DFT results

crystal & space group & system & method & remark & formation energy from the elements [eV atom⁻¹] \\
\hline
IrPtAl$_2$ & No. 166 & (2,2) superlattice & DFT (PBEsol) & - & -0.9 \\
GdZn$_2$SiGe & No. 123 & (1,1) superlattice & DFT (PBEsol) & - & -0.4 \\
PtPdFe$_3$ & No. 107 & - & DFT (r2SCAN) & doubtful: it includes the strain energy of another functional's geometry & -0.1 \\
IrCd2Sn2 & P4/nbm & 2 + 2 superlattice & DFT (r2SCAN) & - & 0.0 \\
Mo$_2$RhCu$_5$ & No. 38 & - & PET-OMat-S (machine-learned potential) & - & 0.3 \\
HfPd$_2$Cu & No. 123 & - & r2SCAN+rVV10 & doubtful: it includes the strain energy of another functional's geometry & -0.5 \\
Sr4SeSTe2 & Pmm2 & - & DFT (r2SCAN) & - & -2.2 \\
Zr$_4$Mn$_3$Rh & No. 123 & - & LAK & doubtful: it includes the strain energy of another functional's geometry & -0.2 \\
SrCaAu$_2$Bi$_2$ & No. 156 & (2,2) superlattice & DFT (PBEsol) & - & -0.7 \\
CuCrTe$_2$ & No. 166 & - & DFT (PBEsol) & - & 0.1 \\
Pb$_3$SeSI$_2$ & No. 10 & (2,2) superlattice & DFT (PBEsol) & - & -0.6 \\
SnGeSi2C2 & Pmm2 & 2 + 2 superlattice & LAK & doubtful: it includes the strain energy of another functional's geometry & 0.6 \\
Lu₂NiIrAl₄ & C2/m & SL with (m, n) = (2, 2) & DFT (r2SCAN) & - & -0.8 \\
MgHfNbC & No. 10 & (1,1) superlattice & DFT (PBEsol) & - & -0.4 \\
Cr$_3$Mo$_3$Si$_2$ & No. 155 & (1,1) superlattice & PET-OMat-S (machine-learned potential) & - & -0.3 \\
TaFeNi2 & P4/mmm & - & DFT-LDA & - & -0.3 \\